Simulation summary

With r2SCAN+rVV10, we obtain for the reaction butanal → C4H7O* + H* (by C-H scission) on clean molybdenum (110) surface (supercell area of 1.12 nm²) a transition-state Bader charge of the reacting Mo atom of 0.34 e, a transition-state Bader charge of the reacting C atom of -0.11 e and a transition-state Bader charge of the reacting H atom of -0.20 e.
With r2SCAN+rVV10, we obtain for the reaction Mo(NtBu)2(NMe2)2 → Mo(NtBu)(NMe2)2* + NtBu* (Mo(NtBu)2(NMe2)2 = bis(tert-butylimido)bis(dimethylamido)molybdenum) on clean tungsten (110) surface (supercell area of 1.48 nm²) (remark: other bonds change too; the saddle covers only part of the step) a transition-state Bader charge of the reacting Mo atom of 1.20 e and a transition-state Bader charge of the reacting N atom of -1.21 e.